Calculated properties

Calculations on hafnium-site lanthanum paired with oxygen-site fluorine (LaHf–FO) in monoclinic HfO₂ (P2₁/c, monoclinic) (charge +1, spin 1/2, on the O site with 3 Hf at a mean 2.08 Å, about C1 symmetry, nucleus: O with 2 Hf at 2.04 to 2.11 Å, 1 O at 2.09 Å and 1 La at 2.35 Å, with the most spin) with r2SCAN on HSE06 geometries yield an oxygen-17 quadrupole coupling constant (QCC) of -7.32 MHz and a N↑ − N↓ in the atom's Voronoi cell of 0.457 electrons.
Calculations on N on O's site next to W on Hf's site in HfZrO4 (Pc) (polar orthorhombic phase, Hf and Zr in alternate (001) planes, charge 0, spin 1/2, on the O site with 2 Hf and 1 Zr at a mean 2.11 Å, about C1 symmetry, nucleus: O with 1 Hf at 2.02 Å and 2 Zr at 2.03 to 2.14 Å, 2.77 Å from the atom with the most spin) with HSE06 (remark: the sign means little, as η is near 1) yield an oxygen-17 quadrupole coupling constant (QCC) of -0.73 MHz and a η_EFG of 0.95.
Calculations on Hg on Al's site in alpha-Al2O3 (R-3c) (charge 0, spin 1/2, about C1 symmetry, nucleus: O with 3 Al at 1.80 to 1.92 Å and 1 Hg at 2.09 Å, 2.83 Å from the atom with the most spin) with r2SCAN on HSE06 geometries yield an oxygen-17 quadrupole coupling constant (QCC) of 2.41 MHz and a N↑ − N↓ in the atom's Voronoi cell of 0.039 electrons.
Calculations on zirconium-site titanium paired with zirconium-site gallium (TiZr–GaZr) in monoclinic O₂Zr (P2₁/c, monoclinic) (charge 0, spin 1/2, about C1 symmetry, nucleus: O with 3 Zr at 2.05 to 2.15 Å, 2.66 Å from the atom with the most spin) with r2SCAN on HSE06 geometries (remark: a lower, rearranged state exists) yield an oxygen-17 quadrupole coupling constant (QCC) of -0.78 MHz and a N↑ − N↓ in the atom's Voronoi cell of 0.026 electrons.
Calculations on Ca on Ga's site next to Zr on Ga's site in β-Ga2O3 (C2/m) (charge +1, spin 1/2, on the Ga site with 6 O at a mean 2.00 Å and the Ga site with 6 O at a mean 2.00 Å, about C1 symmetry, nucleus: O with 2 Ga at 1.91 to 2.07 Å and 1 Ca at 2.29 Å, with the most spin) with r2SCAN on HSE06 geometries yield an oxygen-17 quadrupole coupling constant (QCC) of -11.3 MHz and a N↑ − N↓ in the atom's Voronoi cell of 0.707 electrons.
Calculations on hafnium-site copper (CuHf) in zircon-type HfO₄Si (charge 0, spin 3/2, about Cs symmetry, nucleus: O with 1 Si at 1.63 Å, 1 Cu at 1.98 Å and 1 Hf at 2.27 Å, 1.98 Å from the atom with the most spin) with r2SCAN on HSE06 geometries (remark: a lower, rearranged state exists; the ground state is unsure) yield an oxygen-17 quadrupole coupling constant (QCC) of 4.77 MHz and a N↑ − N↓ in the atom's Voronoi cell of 0.132 electrons.
Calculations on N on O's site next to Si on Ge's site in rutile GeO2 (P42/mnm) (charge 0, spin 1/2, about C2v symmetry, nucleus: O with 3 Ge at 1.89 to 1.90 Å, 2.51 Å from the atom with the most spin) with r2SCAN on HSE06 geometries yield an oxygen-17 quadrupole coupling constant (QCC) of 7.48 MHz and a N↑ − N↓ in the atom's Voronoi cell of 0.001 electrons.
With r2SCAN on HSE06 geometries, we obtain for silicon-site zirconium paired with silicon-site carbon (ZrSi–CSi) in quartz (O₂Si) (P3₂21, trigonal) (charge +1, spin 1/2, about C1 symmetry, nucleus: O with 1 Si at 1.68 Å, with the most spin) an oxygen-17 quadrupole coupling constant (QCC) of -14.8 MHz and a N↑ − N↓ in the atom's Voronoi cell of 0.875 electrons.
With r2SCAN on HSE06 geometries, we obtain for yttrium-site aluminum (AlY) in cubic O₃Y₂ (Ia3̄, cubic) (charge +1, spin 1/2, on the Y site with 6 O at a mean 2.28 Å, about C1 symmetry, nucleus: O with 1 Al at 1.88 Å and 3 Y at 2.40 to 2.54 Å, 2.96 Å from the atom with the most spin) an oxygen-17 quadrupole coupling constant (QCC) of -2.33 MHz and a N↑ − N↓ in the atom's Voronoi cell of 0.044 electrons.